Computed values

DFT (PBE) predicts that NiCoGe₂ (Pmn2₁, #31) has a density of states within about 0.2 eV of the Fermi level of 0.364 states/eV per atom.
DFT (LDA) gives a neutral O interstitial in WO3 (P-421m) (32-atom cell) a net spin moment of the cell of 1.999 μB.
optB88-vdW gives a (001)-oriented CdAg₂ surface (Immm, #71) (13.5 Å slab) (remark: doubtful: it includes the strain energy of another functional's geometry) a surface energy of 1.05 J/m2.
DFT (PBE) predicts that a (010)-oriented ordered Zr₀.₅Ti₀.₅Si surface (Pmn2₁, #31) (13.5 Å slab) has a surface energy of 2.41 J/m2.